Cd1 Li2 Sn2 (I41/amd); r²SCAN+rVV10; volume per atom: 22 Å³ per atom
bismuth oxyselenide (I4/mmm); HSE06; calculated bandgap energy: 1.1 eV
Ca3 P4 Pt2 Zn2 (P-3m1); r2SCAN; density: 5.90 g/cm^3; ΔE vs. competing phases: 23 meV atom⁻¹; crystal binding energy relative to isolated atoms: 4.17 eV atom⁻¹; density of states at the Fermi level: 0.23 per eV per atom
Al1 Cu1 Tb2(110) (P4/mmm); r2SCAN; surface formation energy: 1.1 J m⁻²